First-principles data

compound  method  energy relative to the fluorite phase [meV atom⁻¹]
m-ZrO2  PBE  -71.99
m-HfO2  PBEsol  -69.45